First-principles data

Task: estimate the HSE06 on r2SCAN geometries result for an O atom (bonded to 1 In and 3 Zn; 3.33 Å from the defect) at an O vacancy (charge 0; the missing O was bonded to 1 In, 1 Ga and 2 Zn; nearest metals Zn at 1.6 Å, Zn at 1.7 Å, In at 2.1 Å, Ga at 2.9 Å and Ga at 3.7 Å) in a-In–Ga–Zn–O with cation ratio In:Ga:Zn = 1:1:2 (remark: such values missed their lab check; a learned potential made the glass; includes a lasting rearrangement of the glass).
Answer: NQCC C_Q for ¹⁷O 2.20 MHz

Task: estimate the ωB97M-V//ωB97X-D3(BJ) result for the gas-phase ion-pair formation e⁻ + MgH(NEtMe) → Mg(NEtMe)⁺ (rearranged) + H⁻ + e⁻ (remark: not checked against measurements).
Answer: thermochemical onset at 0 K 8.87 eV

Task: estimate the rev-vdW-DF2 result for the reaction Rh(EtCp)(CO)2(g) + 37/2 O3(g) → Rh(s) + 7 CO2(g) + 2 CO(g) + 37/2 O2(g) + 9/2 H2O(g) (remark: this method missed its lab check, putting depositions too far uphill).
Answer: reaction energy without zero-point or thermal corrections -61.00 eV, Δ<sub>r</sub>G at 200 °C, p<sub>i</sub> = 1 bar for every gas -69.37 eV, Δ<sub>r</sub>G at 300 °C, p<sub>i</sub> = 1 bar for every gas -71.15 eV and Δ<sub>r</sub>G at 400 °C, p<sub>i</sub> = 1 bar for every gas -72.90 eV

Q: What does transition-state theory on HSE06-D3(BJ)//r2SCAN+rVV10 give for the reaction C7H5O2* + H* → C6H6 + CO2* at a full inhibitor layer of benzoic acid (bound by PhCOOH + NH2* → C7H5O2* + NH3; 4.3 per nm²) on non-crystalline Si<sub>3</sub>N<sub>4</sub> with 4.3 surface NH<sub>2</sub> and 4.3 surface NH per square nanometer (1.16 nm² periodic slab model) (remark: r2SCAN+rVV10 missed its lab check on layers' densities and losses; its edge-sharing tetrahedra may be unusually reactive; one patch of a glass that a learned potential made; the loss may only thin the layer; the slab has a lower form; with estimated vibrations)?
A: The log₁₀ of the net reaction rate per surface site (s⁻¹) at 150 °C, side reactions ignored is -34.2, the log₁₀ of the net reaction rate per surface site (s⁻¹) at 250 °C, side reactions ignored is -25.1, the log₁₀ of the net reaction rate per surface site (s⁻¹) at 350 °C, side reactions ignored is -18.8 and the log₁₀ of the net reaction rate per surface site (s⁻¹) at 450 °C, side reactions ignored is -14.3.

Task: estimate the r2SCAN+rVV10 result for a RuAl/Hf<sub>0.5</sub>Zr<sub>0.5</sub>O<sub>2</sub>/RuAl capacitor (polar Pca2_1 (001) film, (110) electrodes, short-circuited) (8 cation planes thick, ordered alloy, CsCl-type RuAl strained to fit the film, abrupt single-domain model, polarization counted from cubic fluorite, polarized from bottom to top, with one O moved from the film's outermost layer into the electrode at the top interface, one per 79 Å², neutral cell, planes counted from the interface that the polarization points away from) (remark: not checked against measurements).
Answer: polar cation–anion off-centring along the film normal in cation layer 2 0.28 angstrom, polar cation–anion off-centring along the film normal in cation layer 3 0.29 angstrom, polar cation–anion off-centring along the film normal in cation layer 4 0.29 angstrom, polar cation–anion off-centring along the film normal in cation layer 5 0.29 angstrom, polar cation–anion off-centring along the film normal in cation layer 6 0.30 angstrom and polar cation–anion off-centring along the film normal in cation layer 7 0.30 angstrom

Task: estimate the ωB97X-D3(BJ) result for gaseous MgI⁺ (singlet, cation of: magnesium monoiodide).
Answer: Mg–I distance 2.426 angstrom

Task: estimate the HSE06+rVV10 on r2SCAN+rVV10 geometries result for Bi adatom on a free-standing 1T-ZrS<sub>2</sub> monolayer containing a single top-layer S vacancy (remark: not checked against measurements; may not be converged).
Answer: energy barrier for penetration through the sheet from above, measured from the landing site 3.77 eV and penetration barrier from below, relative to the landing site 3.77 eV

Task: estimate the PBEsol (partly with r2SCAN force constants) + Boltzmann transport (3- and 4-phonon scattering) result for m-zirconium oxide (isotropic average) (remark: not checked against measurements; the host's anharmonic force constants fit less well than usual).
Answer: phonon thermal conductivity of the isotopically pure crystal at 300 K 10.8 W/mK

Task: estimate the r2SCAN+rVV10 result for Gd–Ti co-doped polar o-phase HfO<sub>2</sub> (Pca2_1) with Gd on 12.5% and Ti on 6.25% of cation sites, compensated by vacancies on 3.12% of O sites (zero stress, single Hf<sub>26</sub>Gd<sub>4</sub>Ti<sub>2</sub>O<sub>62</sub> SQS, single domain, axis 1 ∥ long axis, axis 3 ∥ P (fluorite reference)) (remark: not checked against measurements; the polar phase is strongly distorted).
Answer: elastic stiffness C<sub>44</sub> 79 GPa, elastic stiffness C<sub>55</sub> 71 GPa and elastic stiffness C<sub>66</sub> 92 GPa

Task: estimate the optB88-vdW//rev-vdW-DF2 result for Rh(cyclo[CCHCHCHCH]) adsorbed on Al/Rh-terminated RhAl(110) (remark: the same calculation in rev-vdW-DF2 missed its lab check).
Answer: reaction energy of formation from solid rhodium, gaseous CH<sub>4</sub> and gaseous H<sub>2</sub> 6.28 eV

Q: What does r²SCAN give for aluminum replacing zinc next to fluorine at an interstitial site in indium gallium zinc oxide in P2/m, monoclinic (Ga and Zn ordered in rows, charge 0, atom: O with 1 Al at 1.79 Å, 1 Ga at 1.79 Å, 1 Zn at 2.10 Å and 1 F at 2.30 Å, 1.8 Å from the defect)?
A: The net Bader charge on O in the ground state is -1.42 e and the defect-induced change in the Bader charge on oxygen is -0.12 e.

Q: What does RPBE-D3//r2SCAN+rVV10 give for AlMe2Cl adsorbed on bare amorphous Al2O3 (intact molecule, surface coverage 0.90 nm^-2) (remark: not checked against measurements; one small patch, and a learned potential made the glass; at best metastable, as a reacted form is lower in r2SCAN+rVV10)?
A: The adsorption energy referenced to ½ [Me2AlCl]2 is -1.89 eV.

Q: What does B3LYP-D4/C-PCM with no outer waters give for [Pt(NH<sub>3</sub>)<sub>2</sub>(OH)(H<sub>2</sub>O)]+ in water (square-planar geometry, singlet state)?
A: The shortest bond length from Pt to ammonia is 2.026 Å, the longest bond length from Pt to ammonia is 2.079 Å, the r(Pt-OH) is 2.012 angstrom and the Pt–O<sub>w</sub> bond distance is 2.097 angstrom.

Q: What does HISS give for a Ga vacancy near the interface of Al2O3 on GaN(0001) (6.1 Å inside GaN from its Ga-polar (0001) interface with Al<sub>2</sub>O<sub>3</sub> (interface 1), bonded to 4 N) (remark: one site in one model; the defect moves or rebonds away from this site; not converged with the cell's size; the same calculation in HSE06 missed its lab check)?
A: The effective U for charge state +3 is 0.55 eV.

Q: What does r²SCAN give for Sr<sub>3</sub>Sn<sub>5</sub> in Cmcm, orthorhombic (geometry optimized at the r²SCAN level, axis convention b < a < c)?
A: The ρ₀λ product along a (constant mean free path approximation) is 46.8 ×10⁻¹⁶ Ω m², the ρ₀λ product along b (constant mean free path approximation) is 28.4 ×10⁻¹⁶ Ω m², the ρλ along the c axis at constant λ is 28.3 ×10⁻¹⁶ Ω m² and the product of bulk resistivity and electron mean free path ρ<sub>0λ</sub> (constant λ, conductivity averaged over directions) is 32.6 ×10⁻¹⁶ Ω m².

Q: What does rev-vdW-DF2 on r2SCAN+rVV10 geometries give for the reaction Ta-O + H2O → Ta-OH + H-O of one molecule with one Ta-O bond in amorphous phase of Ta<sub>2</sub>O<sub>5</sub> (for one representative 2.05 Å Ta–O bond, attacked Ta coordinated by 6 O, leaving O by 3 Ta, at 108° and 124° to the breaking bond) (remark: not checked against measurements; a learned potential made the glass; other bonds change too; the search is unsure in glasses with a metal)?
A: The energy of the molecular precursor state relative to the gas-phase molecule plus the empty glass is 0.31 eV.

Task: estimate the PBEsol on r2SCAN geometries result for the model's 27 Al atoms bonded to five O in the amorphous Al2O3 in a stack of TaN(001)/a-Al<sub>2</sub>O<sub>3</sub>/TaN(001) stack with 4.8 extra O atoms per nm² (remark: atoms' shifts narrowly missed their lab check; one small model of the interface; the stack has a lower, rebuilt form; the shift's zero is unsure by a few tenths of an eV; the frozen core made Al's shifts 12% off in test molecules).
Answer: Al 2p ΔBE (initial state, mean) vs. the a-Al<sub>2</sub>O<sub>3</sub> average at 3–5.5 Å from the metal 0.08 eV, lowest aluminum 2p core-level binding-energy shift (initial state) from the average over the amorphous Al<sub>2</sub>O<sub>3</sub> region 3 to 5.5 Å from the metal -0.71 eV and maximum initial-state ΔE<sub>B</sub>(Al 2p) relative to the mean E<sub>B</sub> at 3–5.5 Å from the metal in amorphous Al<sub>2</sub>O<sub>3</sub> 0.86 eV

Task: estimate the B2GP-PLYP-D3(BJ)//ωB97X-D3(BJ) result for gaseous AsMe (name: methylarsenic) (remark: not checked against measurements).
Answer: vertical IP 8.63 eV, EA (vertical) 0.58 eV, adiabatic EA 0.66 eV and anion VDE 0.64 eV

Task: estimate the HSE06 on r2SCAN geometries result for an O atom (of a hydroxyl; neighbours In at 2.16 Å (which has 6 O), In at 2.31 Å (6 O); H at 0.969 Å; 0.97 Å from the defect) at interstitial H (charge +1; as a hydroxyl; nearest metals In at 2.6 Å, In at 2.7 Å, Zn at 2.7 Å, Zn at 2.8 Å and Zn at 3.0 Å) in a-In–Ga–Zn–O with cation ratio In:Ga:Zn = 2:1:2 (remark: such values missed their lab check; a learned potential made the glass).
Answer: NQCC C_Q for ¹⁷O -6.61 MHz and electric-field-gradient (EFG) asymmetry η 0.18

Q: What does rev-vdW-DF2//r2SCAN+rVV10 give for tetrakis(dimethylamido)hafnium adsorbed on bare Mo(110) (1.12 nm² cell) (remark: this method missed its lab check on desorption)?
A: The E<sub>ads</sub> of the molecule (negative = bound) is -3.24 eV.

Task: estimate the r2SCAN+rVV10 result for polar o-Hf<sub>0.5</sub>Zr<sub>0.5</sub>O<sub>2</sub> with 6.25% of the cations replaced by Ti ((111) film, +2% biaxial strain, Hf<sub>15</sub>Zr<sub>15</sub>Ti<sub>2</sub>O<sub>64</sub> SQS cell, homogeneous polarization switching with polar and spacer layers interchanged).
Answer: mean anion displacement between the two polarization states, relative to the cations 0.489 angstrom and effective charge per anion over the polarization reversal path -1.94 e

Task: estimate the HSE result for defect complex of an oxygen vacancy and an added fluorine atom near the a-SiO<sub>2</sub>/a-InGaZnO<sub>4</sub> heterointerface (at a depth of 3.1 Å in amorphous InGaZnO<sub>4</sub> from interface 2) (remark: one site in one model; a lower structure may be missing; not checked against measurements).
Answer: reaction energy for defect passivation using F<sub>2</sub> molecules as source or sink of atoms, Fermi level at the middle of the amorphous InGaZnO<sub>4</sub> band gap (exothermic negative) -3.57 eV and reaction energy of passivation by HF with release of 1/2 H<sub>2</sub>, Fermi level at midgap of amorphous InGaZnO<sub>4</sub> (negative = exothermic) -0.67 eV

Q: What does HSE give for copper replacing silicon in α-quartz silicon(IV) oxide (charge -1, spin 1, about C2 symmetry, nucleus: Si with 4 O at 1.60 to 1.62 Å, 5.91 Å from the atom with the most spin, mean of 2 alike) (remark: the isotropic part lacks core polarization)?
A: The ²⁹Si isotropic hf coupling (A<sub>xx</sub> + A<sub>yy</sub> + A<sub>zz</sub>)/3 is -0.66 MHz and the anisotropic HF interaction constant b for ²⁹Si (defined by A∥ = a + 2b) is -0.15 MHz.

Q: What does r2SCAN+rVV10 give for tetragonal (P42/nmc) ZrO2 with Ti on 6.25% of the cation sites (clamped to the polar phase's (001) plane at 0% biaxial strain, in its own lowest orientation, one quasi-random Zr30Ti2O64 cell) (remark: this method missed its lab check)?
A: The relative energy (polar Pca2_1 film = 0) is 20.4 meV per formula unit.